With B3LYP-D4/C-PCM with no outer waters, we obtain for aqueous-phase [Zr(CH3O3S)(OH)3(H2O)2] (distorted octahedral, singlet, ligand bound by 1 sulfuryl O; ligand, in any protonation state: methanesulfonate) a bond length from Zr to the ligand's sulfuryl O of 2.215 Å, a shortest bond length from Zr to hydroxide of 1.978 Å, a longest bond length from Zr to hydroxide of 1.994 Å, a shortest bond length from Zr to water of 2.329 Å and a longest bond length from Zr to water of 2.362 Å.